DFT results

compound; symmetry; theory; longitudinal wave speed cL in a polycrystal [km/s]; polycrystalline shear wave velocity [km/s]; elastic Debye temperature θD [K]
Mg₂NbIr; F-43m, no. 216; PET-OMat-S (machine-learned potential); 5.059; 2.616; 341.2